| crystal | system | functional | result |
|---|---|---|---|
| the intermediate in the aqueous cleavage of the Sc-N bond of Sc(OH)2(H2O)-NHSc(OH)2(H2O) (a cluster model of ScN) by H2O2 (keeping its O-O bond) | 3 further explicit waters, etchant at 1 mol/L, a path on which the metal first binds the new group; at this point: with the bond whole and a new group other than water on the metal | B3LYP-D4/C-PCM | interatomic distance r(Sc-N) for the bond to the departing group 2.179 Å |
| the transition state of the gas-phase protolysis Sc(Me-amd)3 + CH3OH → Sc(Me-amd)2(CH3O) + HMe-amd | singlet path; HMe-amd: N,N'-dimethylacetamidine, Me-amd: N,N'-dimethylacetamidinate | ωB97X-D3(BJ) | d(Sc–N) of the breaking bond 2.19 Å; bond order (Mayer) of the Sc–N bond undergoing cleavage 0.61; d(H–O) of the breaking bond 1.08 Å; bond order (Mayer) of the H–O bond undergoing cleavage 0.71; forming Sc–O bond length 2.20 Å; Mayer bond order (MBO) of the Sc–O bond being formed 0.45 |
| gaseous Sc(NH2)(OiPr)2 | name: amidodiisopropoxoscandium | ωB97X-D3(BJ) | distance between the scandium and nitrogen atoms 2.003 Å; central atom–ligand distance d(Sc–O) 1.877 Å; bond angle ∠(N–Sc–O) 119 deg; θ(O–Sc–O) 122 deg |